Calculated properties

Compound	Space group	Theory	Result
K4HCl2Br	P2/m	DFT-PBEsol	frequency of the lowest Γ-point optical mode (negative values denote imaginary frequencies) 49.03 cm^-1; average ε_∞ 2.542; n_∞ (orientational average) 1.594
IrSbTe	Pca21	DFT-PBEsol	frequency of the lowest Γ-point optical mode (negative values denote imaginary frequencies) 90.57 cm^-1